DFT results

## Sb_Si substitutional defect at the (110) twin boundary in MnP-type NiSi, substituting for Si 3.3 Å from the boundary plane, one solute atom per 0.68 nm²
r2SCAN meta-GGA results
remark: not checked against measurements
bulk-to-segregation-site energy difference for the solute, substitutional in bulk NiSi as reference (negative = exothermic segregation): 0.08 eV